Computed values

| Crystal | Symmetry | System | Method | Result |
|---|---|---|---|---|
| orthorhombic AlMo3 | Immm | - | EAM (force field) | volume 16.1 Å³/atom |
| orthorhombic ZrHfAs3Se | Cmm2 | P_As center (5-fold site), under +3% of biaxial strain in the (110) plane (on the ordered crystal's own axes), 1 in 12 | r2SCAN meta-GGA | density of states within about 0.4 eV of the Fermi energy 0.198 states/eV per atom |
| FeCo8Se6S2 | I4/mmm | - | DFT (PBEsol) | volume 14.7 Å³/atom |
| orthorhombic ordered In0.25Ga0.75P0.5As0.5 | Fmm2 | - | GFN1-xTB (tight binding) | volume 23.6 Å³/atom |